Computed values

At the DLPNO-CCSD(T)/CBS//B3LYP-D4 plus ωB97M-V/SMD solvation level, hydrolysis of the Si–O bond in the SiO₂ cluster model Si(OH)₃-OSiH₃ by H2O in aqueous solution (1 further explicit water, in pure water, associative path) (remark: this method missed its lab check) shows a ΔG‡ at 25 °C (maximum rise in G from the reactants or any prior minimum) of 121.7 kJ/mol and a log10 of the reaction rate per bond in 1/s from the Eyring equation for pure water at 25 °C of -8.5.
According to hybrid DFT (HSE06), V_O–2H complex near the interface of a-HfO₂ on a-InGaZn₄O₇ (d_int = 0.6 Å (in a-InGaZn₄O₇, from interface #1)) (remark: one site in one model) has a net spin moment of the cell at charge 0 of 0.00 μB.
According to HSE06 + Boltzmann transport with a constant mean free path, AuMg₂ (Pnma, #62) (r²SCAN geometry, b < a < c setting) (remark: not checked against measurements) has an orbital magnetoresistance with the field perpendicular to the current (three-axis average, field × mean free path = 100 T nm) of 4.1 %, an orbital magnetoresistance with the field perpendicular to the current (three-axis average, field × mean free path = 1000 T nm) of 67 %, an orbital Δρ/ρ (B ∥ I, three-axis average, Bℓ = 100 T nm) of 2.4 % and an orbital Δρ/ρ (B ∥ I, three-axis average, Bℓ = 1000 T nm) of 35 %.
According to hybrid DFT (HSE06), Pca21-phase HfO₂ in which Zr fills adjacent cation planes normal to b in turn, on 50% of the cation sites (Hf₁₆Zr₁₆O₆₄ cell at its equilibrium lattice parameters) has a mean static relative permittivity at constant strain of 22.7, a static dielectric constant along the long a axis at fixed strain of 19.7, a constant-strain static dielectric constant, b-axis component of 24.6 and a κ along the polar axis c (static, fixed strain) of 23.8.
According to rev-vdW-DF2, SiH3(NMe2) adsorbed on bare Pt(111) (coverage 0.94 per nm², reacted: split into SiC2H6N (on Pt) and 3 × H (on Pt), 3 Si-H bonds opened) has a minimum Si-Pt distance between adsorbate Si and surface Pt of 2.27 Å.
At the DFT (PBEsol) level, interstitial H at the coincidence interface of Al-terminated θ-CuAl2(001) with TiN(001) (solute coverage 1 atom per 0.72 nm², 1:4 coincidence cell, 0° rotation, TiN strained 0.3% and 0.3%) (remark: the same calculation in r2SCAN missed its lab check; an idealized interface, with no sites tried inside the TiN) shows a Rice-Wang change in work of separation per solute atom, solute on the CuAl₂ fracture surface (negative if embrittling) of 0.18 eV.
According to B2GP-PLYP-D3(BJ)//ωB97X-D3(BJ), the gas-phase ion-pair formation e⁻ + SnH3(OSiMe3) → SnH3⁻ + OSiMe3⁺ (rearranged) + e⁻ (remark: not checked against measurements) has a thermochemical reaction threshold ΔE(0 K) of 8.24 eV.
At the r²SCAN+rVV10 level, Pd_4 on clean α-Al₂O₃(0001) (lowest-energy geometry found, no chemical reaction with the support) (remark: this method missed its lab check; the flat form isn't level) shows an island binding energy per atom with respect to well-separated adatoms (> 0 if bound) of 0.95 eV, an energy cost of splitting off one atom as an isolated adatom of 1.74 eV, a mean adsorption energy per atom relative to free atoms (positive = exothermic) of 2.79 eV and an energy to split into supported clusters of 2 and 2 atoms of 2.41 eV.
According to ωB97M-V//ωB97X-D3(BJ), the breakup of the free negative ion IrO₂(OH)₂⁻ into IrO(OH)₂⁻ and O fragments (remark: not checked against measurements; unsure, as CCSD(T) disagrees; a ground state's spin is unsure) has a reaction energy for dissociation at 0 K of 4.08 eV.
At the PBE0-D3(BJ) level, the gas-phase reaction SnH3(NMe2) → SnH2(NMe2) + H shows a Sn-H internuclear distance to the outgoing ligand in the undissociated reactant of 1.721 Å, an overall Wiberg-Mayer bond order between the leaving ligand and the rest of the complex of 0.90, a relaxed stretching force constant of the bond being broken of 207 N/m, a net charge on the dissociating ligand in the undissociated reactant from Bader analysis of -0.36 e and an electronic dissociation energy to frozen fragments of 302 kJ/mol.
According to DFT (r2SCAN), an In atom (neighbours O at 2.03, 2.08, 2.10 and 2.44 Å; H at 1.78 Å; nearest metal Zn at 2.90 Å; 1.78 Å from the defect) at an O vacancy holding one H (charge +1; as H on metal; the missing O was bonded to 1 In, 1 Ga and 1 Zn; nearest metals Zn at 1.8 Å, Ga at 2.2 Å, In at 2.2 Å, Ga at 3.2 Å and Zn at 3.7 Å) in underdense amorphous InGaZnO₄ of density 4.75 g/cm³ (remark: not checked against measurements; a learned potential made the glass; without the cell's charged background, about 0.2 eV higher per unit of positive charge; with the core hole its sign may differ) has an In 1s binding energy shift without final-state effects, relative to the In average in the defect-free film of 0.36 eV and an initial-state In 1s core-level shift (CLS) from the same atom's binding energy in the pristine structure of 0.26 eV.
According to hybrid DFT (HSE06), wurtzite ZnO containing 4.17 at.% magnesium relative to total cations (relaxed lattice parameters and positions (zero stress), one Zn₄₆Mg₂O₄₈ SQS, no configurational averaging) (remark: not checked against measurements) has a kt² of 7.5 %.